crystal, case, method, remark, result
regular Si-N bond near the interface of Si3N4 on the polar faces of GaN, "1.1 Å into the amorphous Si3N4 from interface 2, the N face, (000-1), of GaN against Si3N4, total charge 0, reaction: Si-N + H2 → Si-H + H-N", RPBE, one path at one site in one model; the bonds that change differ from those named; not checked against measurements, "activation barrier in the forward direction 2.54 eV; activation energy of the reverse reaction 2.12 eV; reaction energy, ΔE 0.42 eV"
dissociative electron attachment to gas-phase TiH2F yielding H⁻ and TiHF, -, B2GP-PLYP-D3(BJ)//ωB97X-D3(BJ), not checked against measurements, 0 K thermochemical threshold energy 2.10 eV
bare TiN(100) slab, "reaction MoF6 → MoF6* (between the inhibitors) at a full inhibitor layer of butylphosphonic acid (bound by BuPO3H2 → PC4H10O3* + ½ H2; 5.6 per nm²), less one molecule per cell,, 10 Pa gas pressure, 1.78 nm² cell", transition-state theory on optB88-vdW//r2SCAN+rVV10, "not checked against measurements; from a constrained structure, not a true saddle; the adsorbed precursor is ionized, so this holds only at about one per cell; the top may be a constrained point on the way into the layer; with estimated vibrations", "lg(r_net / s⁻¹) per site, competing pathways excluded, T = 250 °C 4.2; lg(r_net / s⁻¹) per site, competing pathways excluded, T = 400 °C 4.1; lg(r_net / s⁻¹) per site, competing pathways excluded, T = 550 °C 3.1"
first-order saddle point on the gas-phase protolysis pathway from MoO2F2 + N2H4 to MoO2(NH2NH)F + HF, singlet pathway, ωB97X-D3(BJ), -, absolute value of the imaginary frequency 582 cm^-1; Hirshfeld fragment charge (first reactant) -0.25 e
reaction Ni(CH2CHCH2)(Cp)* → Ni(Cp)* + CH2CHCH2* on Ni/Si-terminated NiSi(111) precovered with 2.6 Si per nm², cell cross-section 1.16 nm^2, optB88-vdW//rev-vdW-DF2, the same calculation in rev-vdW-DF2 missed its lab check on clean surfaces' barriers, "ETS − EIS, with the adsorbed reactant as initial state 0.31 eV; Ea,app (from the gas-phase reactant) -1.49 eV"
c-[C(CCH)CHCHCHCHCH]* + O* → c-[C(CCH)CCHCHCHCH]* + OH* on Mo(110), -, harmonic transition-state theory on r2SCAN+rVV10//rev-vdW-DF2, the same calculation in rev-vdW-DF2 missed its lab check on barriers, "log10 of the forward rate constant in s⁻¹ at 200 °C, per site at unit coverages -5.4; log10 of the forward rate constant in s⁻¹ at 300 °C, per site at unit coverages -2.2; log10 of the forward rate constant in s⁻¹ at 400 °C, per site at unit coverages 0.1; 300 °C reverse rate constant per site at unit coverages, log10(k/s⁻¹) 9.2"
reaction Ir(CH3C(O)CHC(CH2)O)(CO)2* → Ir(CO)2* + CH3C(O)CHC(CH2)O* on Si-terminated IrSi(011) (axes b < a < c), -, r2SCAN+rVV10//rev-vdW-DF2, this method puts whole depositions too far uphill; a bond is so stretched that an adsorbate may be little more than its pieces, reaction energy with each species adsorbed separately -1.48 eV
aniline adsorbed on amorphous SiO2 with 4.1 OH per nm², "adsorbed as the whole molecule, 0.69 per square nanometre", r2SCAN+rVV10, "this method missed its lab check; one small patch, and a learned potential made the glass; the surface is metastable, as it has a lower form", "adsorption energy, defined as E(adsorbate/surface) − E(surface) − E(free adsorbate) -1.13 eV"
product complex of the gas-phase reaction Si(CH3)3(NHSi(CH3)3) + Si(OH)(NH2)3 → Si(CH3)3(OSi(NH2)3) + Si(CH3)3(NH2), singlet; second reactant: a molecular model of a silanol on nitride; surface modeled: silicon nitride, ωB97X-D3(BJ), -, distance between the H and N atoms that become bonded in the reaction 1.01 angstrom; Mayer bond index of the H-N bond that the reaction creates 0.94
clean Cu(111), "HfCl4 adsorbed on a full inhibitor layer of pivalic acid (bound by tBuCOOH → C5H9O2* + ½ H2; 3.4 per nm²), less one molecule per cell,, simulation cell cross-section 1.48 nm²", rev-vdW-DF2//r2SCAN+rVV10, "not checked against measurements; the inhibitors move aside, over an unknown barrier", "adsorption energy for molecular (undissociated) adsorption, negative if favorable -1.80 eV"
"ionizing electron–RuCl2(CO)4 collision in the gas phase that yields the RuCl2(CO)3 cation, a neutral CO fragment and 2 free electrons", -, B2GP-PLYP-D3(BJ)//ωB97X-D3(BJ), not checked against measurements, 0 K thermochemical threshold energy 10.66 eV
"initially bare amorphous HfO2, after adsorbing 7.5 HBr per nm²", "removal of one surface atom as HfBr4(g), 1.20 nm² cell", HSE06//r2SCAN+rVV10, "not checked against measurements; a rebuilt layer, which a real surface needn't reach; an upper bound; one patch of a glass that a learned potential made", "minimum removal energy over the sites sampled, any ligands coming from the surface 1.21 eV"
defect-pyrochlore SrCeO3, stress-free, PBEsol, not checked against measurements; the defect-pyrochlore cell is probably only metastable; the defect-pyrochlore cell is partly reconstructed; the defect-pyrochlore cell's phonons weren't tested, total energy with respect to the perovskite phase 313.1 meV per formula unit
"(Be, Ti)-codoped w-AlN with Be on 16.7% and Ti on 16.7% of cation sites", "fully relaxed, single Al32Be8Ti8N48 SQS", HSE06, the same calculation in r2SCAN+rVV10 missed its lab check, "ε∞,⊥ 4.85; ε∞ (E ∥ c) 5.12"
"atomic F adsorbed on a free monolayer of MoS2, with one top S in 16 missing", adsorbate loading of 0.72 per nm², r2SCAN+rVV10, not checked against measurements, "adsorption energy, defined as E(adsorbate/surface) − E(surface) − E(free adsorbate) -4.50 eV; adsorption energy E_ads, with ½ E(F2) as the adsorbate reference -3.64 eV"
gas-phase dissociation AlH3(CO)⁺ (in loosely held pieces) → AlH3 + CO⁺, -, ωB97M-V//ωB97X-D3(BJ), not checked against measurements, 0 K dissociation energy 5.63 eV
isolated TiO2(101) slab of 4 cation layers cleaved from bulk anatase (I41/amd), 2 adsorbed HF per face in a 2×1 cell (39 Å²), r2SCAN on r2SCAN+rVV10 geometries, not checked against measurements, "surface energy per unit area (mean of both faces, relative to the crystal and free HF at 0 K) -0.46 J m⁻²; total-energy change on adsorption per HF added to the pristine slab (negative if stabilizing) -1.355 eV"
gaseous GeH3⁺, "singlet, cation of: germyl radical", ωB97X-D3(BJ), -, Hirshfeld atomic charge of Ge 0.86 e; partial charge per H atom (Hirshfeld) 0.05 e
clean (110) surface of NiAl, "W atom (in C5O5W; bonded to 5 C, and to Al and Ni of the surface) of reacted W(CO)6 (split into C5O5W (on Al and Ni) and CO (on Ni)), coverage = 1.08/nm2", PBEsol ΔSCF on r2SCAN+rVV10 geometries, "its lab check passed, but had no case like this; its calibration, in a metal, may not carry over; other products may be lower; less sure for a transition metal in a compound", "W 4f7/2 core-level binding energy (CLBE, Fermi-level reference, aligned to one measured peak) 31.33 eV"
gas-phase dissociative electron attachment e⁻ + Rh(acac)(C4H6) → Rh(C4H6) + acac⁻, "acac: acetylacetonato, ligand: butadiene", PBE0-D3(BJ)//ωB97X-D3(BJ), not checked against measurements, 0 K thermochemical threshold energy 1.60 eV
"Sm-doped m-ZrO2 (P21/c), 18.8 cat% Sm, with 4.69% compensating O vacancies", "fully relaxed, single Zr26Sm6O61 SQS", r2SCAN+rVV10, not checked against measurements; the polar phase is strongly distorted, "energy difference from the polar Pca2_1 phase, E − E(Pca2_1) 13.5 meV per formula unit"
CH2NH adsorbed on Al/Rh-terminated RhAl(110), -, rev-vdW-DF2, this method missed its lab check on binding energies, harmonic Gibbs free energy of adsorption at 10 Pa and 200 °C -0.03 eV; harmonic Gibbs free energy of adsorption at 10 Pa and 300 °C 0.24 eV; harmonic Gibbs free energy of adsorption at 10 Pa and 400 °C 0.51 eV
gaseous PCl2(OEt), name: dichloro(ethoxy)phosphine, binary-encounter-Bethe (BEB) theory on Hartree-Fock orbitals with an ωB97M-V threshold, not checked against measurements, peak total electron-impact ionisation cross-section 15.3 Å²; electron energy at the peak of the ionisation cross section 76 eV
reaction of [Cd(H2O)7]²⁺ with H2PO4⁻ in water to give [Cd(H2PO4)(H2O)5]⁺ and 2 H2O, "ligand, in any protonation state: phosphate", ωB97M-V/SMD//B3LYP-D4 with 12 explicit outer waters plus a DLPNO-CCSD(T) correction found without them, the same calculation in ωB97M-V/SMD missed its lab check; the method's mean absolute error on like measurements is 2.3 log units, lg K for complex formation at 25 °C 3.1